Computed values

Calculations on the band of the symmetric C-H stretch of CH3 bonded to C (3 modes per cell) at the reacting site after the step O-H* + Hf(OEt)4 → O-Hf(OEt)3* + EtOH on α-cristobalite SiO2(101) with 4.9 single silanols per nm² (1.6 nm² cell) with PBEsol (remark: not checked against measurements; the product may have lower forms; rough, from few k-points) yield an infrared intensity (per cell, summed over both in-plane directions) of 45 km/mol.